Crystal, Symmetry, Case, Method, Elastic constant C33 [GPa], Elastic constant C44 [GPa]
Ca2HN, P-3m1, on the lattice of Ca2NF, DFT (PBE), 108.3, 8.93